{"formula": "Zn-site-doped ZnO (P63mc, [In]/([In]+[Zn]) = 2.78%, N_In = 1.2×10²¹ cm⁻³)", "case": "non-SOC calculation, ordered array of neutral impurities, host at its undoped r2SCAN lattice constants", "xc": "DFT (r2SCAN)", "remark": "the same calculation in HSE06 missed its lab check", "computed host band gap change from the same number of free electrons alone (jellium countercharge, no dopant atoms) [eV]": -0.025, "increase in the optical gap ΔE_g,opt (undoped host, equal electron density in jellium) [eV]": 1.335, "electron optical effective mass (undoped host, same electron concentration, jellium background) [m_e]": 0.469, "unscreened Drude plasma energy with the dopants replaced by jellium at the same free-electron density [eV]": 1.86}
{"formula": "bond-breaking step that turns adsorbed CH₃C(CH₃)NCH into adsorbed CH₃C(CH₃)NC plus hydrogen adatom on Ni/Si-terminated NiSi(111)", "xc": "optB88-vdW//rev-vdW-DF2", "remark": "not checked against measurements", "ΔE_r (each adsorbed species calculated separately) [eV]": 0.12}
{"formula": "α-quartz SiO2(0001) with 9.7 F per nm²", "case": "recoil ejection of SiF2 from the surface, kick along the outward normal to the group SiF2 as a whole, which has 2 Si-O bonds to the surface and whose Si lies 1.29 Å below the highest atom, 1.44 nm² cell at 0 K", "xc": "DFT (r2SCAN)", "remark": "not checked against measurements", "energy required to fully detach neutral SiF₂ without re-optimisation of either fragment [eV]": 10.53}
{"formula": "CH₃C(CH₃)CH₃ adsorbed at the Ru/Si-terminated (110) face of CsCl-type RuSi", "xc": "rev-vdW-DF2", "remark": "this method missed its lab check", "formation energy (reference species: CH₄(g), H₂(g)) [eV]": 2.31}
{"formula": "pristine Ru(0001)", "case": "ordered monolayer of the phosphonic acid C12H11O3P (R-PO(OH)2 → RPO3H* + ½ H2, R = biphenyl-4-yl), molecules packed at 3.97 per nm², 2 to a cell", "xc": "rev-vdW-DF2", "average number of bonds to the surface [per molecule]": 3, "mean bonding distance between oxygen in the molecule and ruthenium in the surface [angstrom]": 2.23}
{"formula": "the reaction CHCHCHCHCH* + O* → CHCHCHCHC* + OH* on Rh(111)", "xc": "rev-vdW-DF2", "breaking C-H bond distance at the TS [angstrom]": 1.42, "hydrogen-oxygen distance in the activated complex (bond being formed) [angstrom]": 1.29, "rigid-slab imaginary frequency at the first-order saddle point, given as a positive number [cm⁻¹]": 1721, "Bader charge on the adsorbate in the transition state (net) [e]": -1.04, "ZPE correction to the forward barrier [eV]": -0.15}
{"formula": "gas-phase reaction Hf(CH3)2Cp2 + Si(NH2)4 → Hf(NHSi(NH2)3)(CH3)Cp2 + CH4", "case": "second reactant: a molecular model of an amino group; surface modeled: silicon nitride", "xc": "transition-state theory with Eckart tunneling on PBE0-D3(BJ)//ωB97X-D3(BJ)", "remark": "not checked against measurements", "log₁₀[k_∞(100 °C)/(cm³ molec⁻¹ s⁻¹)]": -23.9, "log₁₀[k_∞(200 °C)/(cm³ molec⁻¹ s⁻¹)]": -22.6, "log₁₀[k_∞(300 °C)/(cm³ molec⁻¹ s⁻¹)]": -21.6, "log₁₀[k_∞(400 °C)/(cm³ molec⁻¹ s⁻¹)]": -20.9}
{"formula": "perovskite SrTiO3 with 1 Y for Ti and 1 interstitial H in 8 formula units", "case": "lowest arrangement found, stress-free, space group P1, pseudocubic axes a ≤ b ≤ c, single domain at 0 K and fixed strain", "xc": "r2SCAN+rVV10 with PBEsol's Born charges and ε∞", "remark": "this method missed its lab check; the field probably drives it into or near another form; the cell is polar, so this may be a frozen ferroelectric's response; omits the quantum motion that keeps real SrTiO3 non-polar", "dielectric constant along b between fields of ±1 MV/cm": 127, "polarization change ΔP along b under a field of 1 MV/cm applied in the stiffer sense [μC cm⁻²]": 5.64, "stored energy density ∫E dP from 0 to 1 MV/cm along b, on the stiffer side of the P–E curve [J/cm³]": 2.55, "change in polarization on applying 1 MV/cm along the softer of the ±b directions [μC cm⁻²]": 16.70, "dielectric energy density at 1 MV/cm applied in the more easily polarised sense of the b axis [J/cm³]": 8.47}
{"formula": "amorphous Al2O3 with 7.2 OH per nm²", "case": "reaction AlMe3 → AlMe2* + Me* (AlMe3 = trimethylaluminium) at a full inhibitor layer of (dimethylamino)trimethylsilane (bound by SiMe3(NMe2) + H* → SiC3H9* + C2H7N; 2.7 per nm²), less one molecule per cell,, 1.11 nm² cell, gas at 10 Pa", "xc": "transition-state theory on rev-vdW-DF2//r2SCAN+rVV10", "remark": "not checked against measurements; from a constrained structure, not a true saddle; one patch of a glass that a learned potential made; the slab has a lower form; with estimated vibrations", "log10 of the rate constant from the adsorbed state in s⁻¹ at 250 °C": -7.8}
{"formula": "diamond cubic Si", "sg": "Fd-3m", "case": "As on Si's site next to Sb on Si's site, charge 0, atom: Sb with 3 Si at 2.56 to 2.57 Å and 1 As at 3.26 Å, part of the defect", "xc": "PBEsol ΔSCF on r2SCAN geometries", "remark": "such values missed their lab check, which had only other elements; one k-point can split like atoms by about 0.3 eV", "Sb 3d core-level shift with respect to Sb_Si in the +1 charge state [eV]": -1.02}
{"formula": "the aqueous oxidation of the Si-Ge bond of SiH2(GeH3)-GeH3 (a cluster model of SiGe) by H2O2 with HF", "case": "3 further explicit waters, etchant at 1 mol/L, its parts already together, one-step oxidation", "xc": "r2SCAN-D4/SMD//B3LYP-D4", "remark": "this method missed its lab check; the change with temperature is unreliable; ωB97M-V's barriers for Ge and SiGe are far above those from measured etch rates", "log₁₀(k_TST/s⁻¹) per bond (80 °C, [preassociated etchant] = 1 M)": -0.5}
{"formula": "amorphous oxide with a metal composition of In:Ga:Zn = 1:3:2", "case": "O atom (bonded to 2 Ga and 1 Zn; 2.67 Å from the defect) at interstitial H (charge +1; as a hydroxyl; nearest metals Zn at 2.4 Å, In at 2.5 Å, In at 2.8 Å, Ga at 2.9 Å and Zn at 2.9 Å)", "xc": "HSE06 on r2SCAN geometries", "remark": "such values missed their lab check; a learned potential made the glass", "¹⁷O NMR quadrupolar coupling parameter C_Q [MHz]": 6.22}